ordered MoS0.5Se0.5Te, substitutional bismuth impurity at the selenium site in a sheet, substituted fraction x = 1/6 by LDA (remark: doubtful) -> net μ_spin per cell 0.466 μB, maximum site-projected spin moment 0.097 μB
Na5WNO4 (Cmc21, #36), substitutional silicon impurity at the nitrogen site, substituted fraction x = 1/4 by GGA-PBEsol -> net μ_spin per cell 1 μB, maximum site-projected spin moment 0.266 μB
Cd2SnO4 (C2/m, #12), neutral cadmium-on-tin antisite defect, 28-atom supercell by GGA-PBEsol (remark: doubtful: the moment doesn't fit the electron count, so bands are partly filled on this k-mesh) -> net μ_spin per cell 0.994 μB, maximum site-projected spin moment 0.093 μB
ordered Mg0.5Cd0.5Se0.75Te0.25 (C2, #5), substitutional copper impurity at the cadmium site, with 8.33% copper by GGA-PBEsol -> net μ_spin per cell 0.997 μB, maximum site-projected spin moment 0.262 μB
Mg2TiO4 (Pbam), Nb substituting for Ti, 1 in 4 by r2SCAN+D3(BJ) (remark: doubtful) -> net μ_spin per cell 1 μB
high-pressure clinoenstatite (MgSiO3) (C2/c), Bi substituting for Si, 1 in 8 by LDA -> net μ_spin per cell 0.999 μB, maximum site-projected spin moment 0.199 μB
ordered In0.5Ga0.5Se0.5Te0.5 (R3m, #160), neutral indium vacancy (next to 1 Ga and 3 Te), 32-atom supercell by MS0 (remark: doubtful: the moment doesn't fit the electron count, so bands are partly filled on this k-mesh) -> net μ_spin per cell 0.688 μB, maximum site-projected spin moment 0.131 μB
Fe2Pd3Ni3 (Pmmm), Zn substituting for Ni (site 2 of 3), 1 in 12 by r²SCAN (remark: doubtful) -> net μ_spin per cell 38.77 μB
Ra2MnF6 (P-3m1, #164), neutral radium vacancy, 27-atom supercell by PBEsol+SOC -> net μ_spin per cell 12.99 μB, maximum magnitude of the site-projected orbital moment 0.018 μB
Li2BF5 (I41/amd, #141), neutral boron vacancy, 32-atom supercell by LAK (remark: doubtful: the cell, or its vacuum, may be too small for this result) -> net μ_spin per cell 1 μB, maximum site-projected spin moment 0.259 μB
tetragonal SrHfO3 (I4/mcm), Bi substituting for Hf, 1 in 8 by BEEF-vdW (remark: doubtful) -> net μ_spin per cell 0.111 μB, maximum site-projected spin moment 0.024 μB
MnS2O6F2 (P-3, #147), neutral sulfur vacancy, 33-atom supercell by vdW-DF-cx (remark: doubtful) -> net μ_spin per cell 8.999 μB, maximum site-projected spin moment 3.131 μB
SnSb2Te4 (R-3m), Mo substituting for Sb, 1 in 8 by PBEsol+SOC -> net μ_spin per cell 2.976 μB, maximum site-projected spin moment 2.054 μB, maximum magnitude of the site-projected orbital moment 0.003 μB
TaRhCo4 (F-43m, #216), substitutional nickel impurity at the cobalt site, substituted fraction x = 1/16 by GGA-PBEsol (remark: doubtful) -> net μ_spin per cell 20.25 μB
AgCu2PS4 (Pmn21), Pd substituting for Cu, 25% Pd by r2SCAN+D3(BJ) -> net μ_spin per cell 1 μB, maximum site-projected spin moment 0.401 μB
ZnCrPO5 (P-1, #2), neutral oxygen vacancy (site 1 of 3), 32-atom supercell by r²SCAN -> net μ_spin per cell 0.000 μB, maximum site-projected spin moment 2.563 μB
L12 CrPt3 (Pm-3m, #221), substitutional hafnium impurity at the platinum site, substituted fraction x = 1/24 by HISS (remark: doubtful) -> net μ_spin per cell 31.95 μB
SiC2N4 (Pn-3m), Co substituting for C, 1 in 16 by N12 -> net μ_spin per cell 1 μB, maximum site-projected spin moment 0.887 μB
Ag2ZnSiS4 (Pc, #7), substitutional indium impurity at the zinc site, substituted fraction x = 1/4 by r²SCAN -> net μ_spin per cell 1 μB, maximum site-projected spin moment 0.229 μB
KReBr6 (R-3, #148), substitutional manganese impurity at the rhenium site, substituted fraction x = 1/4 by r²SCAN (remark: doubtful) -> net μ_spin per cell 8.002 μB, maximum site-projected spin moment 3.281 μB
ordered AlP0.5As0.25Sb0.25 (Amm2, #38), neutral aluminum-on-antimony antisite defect, 32-atom supercell by PBEsol+D3(BJ) (remark: doubtful) -> net μ_spin per cell 0.137 μB, maximum site-projected spin moment 0.016 μB
h-YInO3, substitutional phosphorus impurity at the oxygen site (site 3 of 4), substituted fraction x = 1/18 by PBEsol+SOC -> net μ_spin per cell 1.002 μB, maximum site-projected spin moment 0.303 μB, maximum magnitude of the site-projected orbital moment 0.001 μB
CoSb2O6 (P-31m, #162), neutral cobalt-on-antimony antisite defect, 27-atom supercell by PBEsol+SOC (remark: not the ground state) -> net μ_spin per cell 10.98 μB, maximum site-projected spin moment 2.728 μB, maximum magnitude of the site-projected orbital moment 0.181 μB
ordered Rb1.5Na0.5WO4 (P-3m1, #164), substitutional chlorine impurity at the oxygen site (2-fold site), substituted fraction x = 1/24 by GGA-PBEsol -> net μ_spin per cell 1 μB
InGaB2N4 (I-42m), neutral N vacancy, 32-atom cell by r²SCAN -> net μ_spin per cell 1 μB, maximum site-projected spin moment 0.110 μB
MnAt2 (C2/m, #12), neutral manganese self-interstitial, 36-atom supercell by r²SCAN (remark: doubtful: the moment doesn't fit the electron count, so bands are partly filled on this k-mesh) -> net μ_spin per cell 4.389 μB, maximum site-projected spin moment 4.620 μB
SrPS3 (P21/c, #14), substitutional tin impurity at the phosphorus site, with 12.5% tin by GGA-PBEsol -> net μ_spin per cell 1 μB, maximum site-projected spin moment 0.092 μB
Ga5AlP2Sb4 (P3m1, #156), substitutional cadmium impurity at the aluminum site, substituted fraction x = 1/4 by GGA-PBEsol (remark: doubtful: the moment doesn't fit the electron count, so bands are partly filled on this k-mesh) -> net μ_spin per cell 0.698 μB, maximum site-projected spin moment 0.065 μB
ordered Cd0.625Zn0.375Se0.25Te0.75 (R3m, #160), neutral cadmium vacancy (site 4 of 5), 48-atom supercell by r²SCAN (remark: doubtful: the moment doesn't fit the electron count, so bands are partly filled on this k-mesh) -> net μ_spin per cell 0.785 μB, maximum site-projected spin moment 0.098 μB
CaAl2O4 (P21/m, #11), substitutional vanadium impurity at the calcium site, substituted fraction x = 1/4 by r²SCAN -> net μ_spin per cell 3 μB, maximum site-projected spin moment 2.451 μB
SiS2, Ga substituting for Si in a sheet, 6.25% Ga by r²SCAN (remark: doubtful) -> net μ_spin per cell 1 μB
YBr3, neutral Br vacancy in a sheet, 32-atom cell by LDA -> net μ_spin per cell 0.999 μB